{"compound": "Hf_Si near the o-Hf0.5Zr0.5O2(100)/a-SiO2 interface", "system": "1.2 Å into the amorphous SiO2 from interface 2, at a site bonded to 4 O", "method": "HISS", "remark": "one site in one model; a metastable level in HSE06; its rebonding leaves an atom further out short of a bond; the same calculation in HSE06 missed its lab check", "position of the +1/0 level above the valence-band top of orthorhombic Hf0.5Zr0.5O2 [eV]": 1.32}
{"compound": "rutile TiO2", "space_group": "P42/mnm", "system": "Os on Ti's site, charge +3, spin 1/2, about D2h symmetry", "method": "PBEsol on HSE06 geometries", "sum of O atomic spin populations [electrons]": 0.33, "sum of Os atomic spin populations [electrons]": 0.58, "sum of Ti atomic spin populations [electrons]": 0.09}
{"compound": "zinc-blende GaP", "space_group": "F-43m", "system": "O on P's site next to a vacancy of Ga, charge 0, spin 1, about C3v symmetry, nucleus: Ga with 4 P at 2.36 to 2.37 Å, 4.65 Å from the atom with the most spin, mean of 3 alike", "method": "PBEsol on HSE06 geometries", "Voronoi atomic spin population ρ [electrons]": 0.000}
{"compound": "bare Pt(111)", "system": "reaction NH3 → NH2* + H* (dissociative adsorption), 1.07 nm² cell", "method": "transition-state theory on r²SCAN+rVV10", "remark": "this method missed its lab check on barriers; its electronic state is in doubt", "log10(rate/s⁻¹) per free site from the gas at 1 Torr, 400 °C": 2.5, "log10(k/s⁻¹) from the adsorbed state at 100 °C": -3.7, "log10(k/s⁻¹) from the adsorbed state at 200 °C": -0.3, "log10(k/s⁻¹) from the adsorbed state at 300 °C": 2.0, "log10(k/s⁻¹) from the adsorbed state at 400 °C": 3.6}
{"compound": "bare (10-10) facet of hexagonal wurtzite ZnO", "system": "N atom (in C6H18N3Zr; bonded to 2 C and Zr, and to Zn of the surface; one of 2 alike) of the adsorbed product of the step Zr(NMe2)4 → Zr(NMe2)3* + NMe2*, coverage 0.75 per nm²", "method": "r²SCAN ΔSCF on r²SCAN+rVV10 geometries", "remark": "not checked against measurements; the product may have lower forms", "N 1s core-level shift relative to N bonded to 2 C and Zr in gas-phase Zr(NMe2)4 [eV]": 0.89, "ΔE_initial(N 1s) relative to N bonded to 2 C and Zr in Zr(NMe₂)₄(g) [eV]": 1.95, "core-hole screening contribution to the nitrogen 1s shift relative to N bonded to 2 C and Zr in gaseous Zr(NMe2)4 [eV]": -1.06}
{"compound": "C", "space_group": "Fd-3m", "system": "As on C's site next to Be on C's site, charge 0, spin 1/2, about C3v symmetry, nucleus: C with 4 C at 1.53 to 1.54 Å, 4.91 Å from the atom with the most spin, mean of 3 alike", "method": "PBEsol on HSE06 geometries", "isotropic ¹³C hyperfine coupling constant [MHz]": 12.9, "dipolar part of the ¹³C hyperfine interaction, (A∥ − A_iso)/2 [MHz]": 2.15, "Voronoi atomic spin population ρ [electrons]": 0.017}
{"compound": "β-Si3N4 (0001) with surface densities of 6.0 nm⁻² for NH2 and 6.0 nm⁻² for NH", "system": "C atom (in C8H20N3W; bonded to 3 H and C; one of 6 alike) of the adsorbed product of the step N-W(NtBu)2(NMe2)* + NH3 → N-W(NtBu)2(NH2)* + HNMe2 (earlier: W(NtBu)2(NMe2)2 binds at N-H and loses NMe2 as HNMe2), coverage 0.67 per nm²", "method": "r²SCAN ΔSCF on r²SCAN+rVV10 geometries", "remark": "its lab check passed, but had no case like this; the product may have lower forms", "C 1s BE (vs. E_vac of the adsorbate-free surface, one-point calibration to experiment) [eV]": 288.94}
{"compound": "Ir(111) (clean surface)", "system": "ordered monolayer of the phosphonic acid C18H39O3P (R-PO(OH)2 → RPO3* + H2, R = octadecyl), 5.24 molecules per nm², 1 per cell", "method": "BEEF-vdW on rev-vdW-DF2 geometries", "remark": "not checked against measurements; a thicker slab probably binds a little more strongly", "energy change per molecule on reaction of the gas with the uncoated surface (negative if energy is released) [eV]": -1.45}